Computed values

Within r2SCAN+rVV10, the band of the antisymmetric Hf-O stretch of O bonded to two Hf (mixed with the antisymmetric Hf-O stretch of OH bonded to two Hf; one mode per cell) at the reacting site after the step O-H* + O-HfCl3* → (O)2HfCl2* + HCl (earlier: HfCl4 binds at O-H and loses Cl as HCl) on amorphous HfO2 with 6.7 OH per nm² (1.2 nm² cell) (remark: one small patch, and a learned potential made the glass; the product may have lower forms) is found to have a mean length of the bonds involved in the stretch of 1.947 Å, a bond-parallel Cartesian force constant k$_∥$ between the two bonded atoms of 17.6 eV/Å² and a fraction of the band's vibrational character from the assigned motion of 63 %.
The band of the C-O stretch of CO bonded to Mo (the 2nd highest in wavenumber of 3 such; one mode per cell) at the reacting site after the step Mo(CO)6 → Mo(CO)5* + CO* on bare tungsten (110) substrate (1.1 nm² cell) was studied in DFT (PBEsol) (remark: the product may have lower forms), where its mean length of the bonds involved in the stretch equals 1.151 Å.
The band of the antisymmetric Hf-N stretch of NH2 bonded to Hf (mixed with the torsion of NH2 bonded to Al; wag of NH2 bonded to Al; one mode per cell) at the reacting site after the step N-H* + N-Hf(NH2)3* → (N)2Hf(NH2)2* + NH3 (earlier: HfCl4 binds at N-H and loses Cl as HCl, then NH3 replaces the grafted group's Cl with NH2, releasing HCl (three times)) on (10$\bar{1}$0) face of AlN whose topmost Al atoms each carry one NH$_2$ and whose topmost N atoms each carry one H (0.9 nm² cell) was studied in rev-vdW-DF2 (remark: the product may have lower forms), where its mean length of the bonds involved in the stretch equals 2.076 Å.
Within DFT (PBEsol), the band of the Si-O stretch of OH bonded to Si (mixed with the motion of the slab's own bonds; the higher in wavenumber of 2 such; one mode per cell) at the reacting site after the step O-Ru(C5H5)* + H2O → O-Ru(OH)* + CpH (earlier: RuCp2 binds at O-H and loses Cp as CpH) on Q³ α-cristobalite SiO$_2$(101) surface (4.9 SiOH nm⁻²) (1.6 nm² cell) (remark: the product may have lower forms) is found to have a mean length of the bonds involved in the stretch of 1.601 Å.
The band of the O-H stretch of hydrogen-bonded OH bonded to Si (the 3rd highest in wavenumber of 3 such; one mode per cell) at the reacting site after the step O-H* + HfCl4 → O-HfCl3* + HCl on OH-functionalized 4H-SiC(0001) with one group per top-layer Si atom (1.0 nm² cell) was studied in rev-vdW-DF2 (remark: an idealized termination; the product may have lower forms), where its mean length of the bonds involved in the stretch equals 0.991 Å.
Within r2SCAN+rVV10, the band of the C-C stretch of CH3 bonded to C (mixed with the rock of CH3 bonded to C; the higher in wavenumber of 2 such; one mode per cell) at the reacting site after the step Si-H* + Ru(EtCp)(dmpd) → Si-Ru(EtCp)* + Hdmpd (dmpd = 2,4-dimethylpentadienyl) on 2×1-reconstructed (100) face of silicon with one hydrogen atom chemisorbed on every dimer atom (1.2 nm² cell) (remark: the product may have lower forms) is found to have a mean length of the bonds involved in the stretch of 1.522 Å, a bond-parallel Cartesian force constant k$_∥$ between the two bonded atoms of 18.6 eV/Å² and a fraction of the band's vibrational character from the assigned motion of 32 %.
The band of the Si-N stretch of NH2 bonded to Si (3 modes per cell) at the reacting site before the step N-H* + HfCp(NMe2)3 → N-Hf(C5H5)(NMe2)2* + HNMe2 on β-Si3N4(0001) with 6.0 NH2 and 6.0 NH per nm² (1.5 nm² cell) was studied in DFT (PBEsol), where its mean length of the bonds involved in the stretch equals 1.732 Å.
Within r2SCAN+rVV10, the band of the S-H stretch of weakly hydrogen-bonded SH bonded to three Zn (one mode per cell) at the reacting site after the step S-H* + HfCl4 → S-HfCl3* + HCl on zinc-blende ZnS(110) with 1 ML of H$_2$S (one per surface Zn), one-third dissociated into SH and H (1.2 nm² cell) (remark: the product may have lower forms) is found to have a mean length of the bonds involved in the stretch of 1.365 Å, a bond-parallel Cartesian force constant k$_∥$ between the two bonded atoms of 20.2 eV/Å² and a H···S H-bond distance of 2.31 Å.
The band of the O-H stretch of OH bonded to two Al (the lower in wavenumber of 2 such; 3 modes per cell) at the reacting site before the step Ru(dmbd)(CO)3 → Ru(dmbd)(CO)2* + CO (dmbd = 2,3-dimethylbutadiene) on hydroxylated α-Al$_2$O$_3$(0001) (15.3 bridging OH/nm²) (1.4 nm² cell) was studied in rev-vdW-DF2, where its mean length of the bonds involved in the stretch equals 0.972 Å.
The band of the N-C stretch of CH2 bonded to two Mo and N (mixed with the N-C stretch of CH3 bonded to N; one mode per cell) at the reacting site after the step NMe2* → MeN=CH2* + H* (earlier: NMe2 is adsorbed alone) on bare Mo(110) (1.1 nm² cell) was studied in r2SCAN+rVV10 (remark: the product may have lower forms), where its mean length of the bonds involved in the stretch equals 1.444 Å, its bond-parallel Cartesian force constant k$_∥$ between the two bonded atoms equals 18.6 eV/Å² and its fraction of the band's vibrational character from the assigned motion equals 50 %.
Within rev-vdW-DF2, the band of the symmetric N-C stretch of CH3 bonded to N (mixed with the rock of CH3 bonded to N; one mode per cell) at the reacting site after the step SiMe3(NMe2) → SiMe3* + NMe2* on bare aluminum (111) substrate (1.1 nm² cell) (remark: the product may have lower forms) is found to have a mean length of the bonds involved in the stretch of 1.452 Å.
The band of the O-H stretch of weakly hydrogen-bonded OH bonded to Ga and In (one mode per cell) at the reacting site after the step O-SiH2(NEt2)* + H2O → O-SiH2(OH)* + HNEt2 (earlier: SiH2(NEt2)2 binds at O-H and loses NEt2 as HNEt2) on amorphous InGaZnO4 with 6.9 OH per nm² (1.2 nm² cell) was studied in r2SCAN+rVV10 (remark: one small patch, and a learned potential made the glass; the product may have lower forms), where its mean length of the bonds involved in the stretch equals 0.967 Å, its bond-parallel Cartesian force constant k$_∥$ between the two bonded atoms equals 47.0 eV/Å² and its hydrogen-bond length from H to H equals 1.97 Å.
The band of the symmetric C-H stretch of CH3 bonded to C (3 modes per cell) at the reacting site after the step Si-H* + Hf(NEtMe)4 → Si-Hf(NEtMe)3* + HNEtMe on dimerized 2×1 (100) surface of Si$_{0.5}$Ge$_{0.5}$ with one hydrogen atom chemisorbed on each dimer atom (1.2 nm² cell) was studied in DFT (PBEsol) (remark: one random arrangement of the alloy; the product may have lower forms), where its mean length of the bonds involved in the stretch equals 1.103 Å.
The band of the antisymmetric Zn-O stretch of O bonded to Mo and three Zn (the lower in wavenumber of 2 such; one mode per cell) at the reacting site after the step MoO2Cl2 → MoO2Cl* + Cl* on adsorbate-free wurtzite ZnO(10$\bar{1}$0) (1.3 nm² cell) was studied in DFT (PBEsol) (remark: the product may have lower forms), where its mean length of the bonds involved in the stretch equals 2.073 Å.
Within r2SCAN+rVV10, the band of the symmetric Ru-N stretch of N bonded to two C and two Ru (mixed with the motion of the slab's own bonds; one mode per cell) at the reacting site before the step NMe2* → NMe* + CH3* (earlier: NMe2 is adsorbed alone) on bare ruthenium (0001) substrate (1.0 nm² cell) is found to have a mean length of the bonds involved in the stretch of 2.136 Å, a bond-parallel Cartesian force constant k$_∥$ between the two bonded atoms of 5.3 eV/Å² and a fraction of the band's vibrational character from the assigned motion of 41 %.
Within rev-vdW-DF2, the band of the O-H stretch of weakly hydrogen-bonded OH bonded to Hf and two La (one mode per cell) at the reacting site before the step O-HfCl3* + H2O → O-HfCl2(OH)* + HCl (earlier: HfCl4 binds at O-H and loses Cl as HCl) on (0001)-oriented hexagonal La$_2$O$_3$ with a hydroxylated surface (OH coverage: 10.0 nm⁻²) (1.2 nm² cell) (remark: one of several forms of this termination) is found to have a mean length of the bonds involved in the stretch of 0.980 Å.
Within DFT (PBEsol), the band of the symmetric Si-C stretch of CH3 bonded to Si (one mode per cell) at the reacting site before the step SiMe3* → SiMe2* + Me* (earlier: SiMe3(NMe2) dissociates at its bond to NMe2) on bare iridium (111) substrate (1.0 nm² cell) is found to have a mean length of the bonds involved in the stretch of 1.890 Å.